Computed values

When Fe(Co) in Co4PdSe8 (I-4m2) (site fraction 1/8) is calculated with DFT-PBEsol, the ΔE_sub is 0.2 eV.

We ran DFT-HSE06 on Ru(Os) in B2 OsSi (site fraction 1/16) and found that its ΔE_sub is -0.7 eV.

We ran PET-OMat-S (machine-learned potential) on Cr(V) in MoSe2Te2V (P3m1) (site fraction 1/4) (remark: doubtful: it includes the strain energy of another functional's geometry) and found that its ΔE_sub is 0.6 eV.

We ran DFT-PBEsol on Ag(Cu) (site 1 of 2) in Cu6NiZn (P4/mmm) (site fraction 1/24) and found that its ΔE_sub is 0.5 eV.

When Al(Si) (site 2 of 2) in Mg3N8Si3Y2 (Pm) (site fraction 1/6) is calculated with DFT (LDA) (remark: doubtful: it includes the strain energy of another functional's geometry), the ΔE_sub is 1.4 eV.

We ran DFT-HSE06 on Pb substituting for Bi in Cs2LiBiCl6 (Fm-3m) (1 in 4) (remark: doubtful: it includes the strain energy of another functional's geometry) and found that its ΔE_sub is 1.2 eV.

We ran DFT-r2SCAN on Sb substituting for Sn in YRh2Sn (P4/mmm) (1 in 8) and found that its ΔE_sub is 0.3 eV.

When Sb(Se) (next to 1 Cu and 2 In) in AlCuIn4Se8 (P-42m) (site fraction 1/16) is calculated with DFT (LDA) (remark: doubtful: it includes the strain energy of another functional's geometry), the ΔE_sub is 1.4 eV.